- two-atom system of uncharged Ag and Bi in free space, lowest-energy state found, classical scattering from the repulsive branch, Ag incident on Bi at rest, as a function of laboratory energy: scalar-relativistic r2SCAN (remark: not checked against measurements) stopping cross section due to elastic nuclear collisions at 152 eV 397 eV Å², stopping cross section due to elastic nuclear collisions at 455 eV 791 eV Å², stopping cross section due to elastic nuclear collisions at 1516 eV 1520 eV Å², stopping cross section due to elastic nuclear collisions at 4548 eV 2560 eV Å²
- two-atom system of uncharged Fe and Br in free space, lowest-energy state found, classical scattering from the repulsive branch, Br incident on Fe at rest, as a function of laboratory energy: scalar-relativistic r2SCAN (remark: not checked against measurements) stopping cross section due to elastic nuclear collisions at 243 eV 441 eV Å², stopping cross section due to elastic nuclear collisions at 729 eV 831 eV Å², stopping cross section due to elastic nuclear collisions at 2431 eV 1490 eV Å², stopping cross section due to elastic nuclear collisions at 7292 eV 2240 eV Å²
- an isolated pair of neutral C and S atoms, lowest electronic state found, classical scattering by the repulsive part of the potential, S striking C at rest, by laboratory energy: scalar-relativistic r2SCAN (remark: not checked against measurements; the basis may hold a barely bound electron too tightly) stopping cross section due to elastic nuclear collisions at 11008 eV 668 eV Å²
- two-atom system of uncharged N and Kr in free space, lowest-energy state found, classical scattering from the repulsive branch, N incident on Kr at rest, as a function of laboratory energy: scalar-relativistic r2SCAN (remark: not checked against measurements) stopping cross section due to elastic nuclear collisions at 117 eV 74.3 eV Å², stopping cross section due to elastic nuclear collisions at 350 eV 130 eV Å², stopping cross section due to elastic nuclear collisions at 1167 eV 197 eV Å², stopping cross section due to elastic nuclear collisions at 3501 eV 258 eV Å²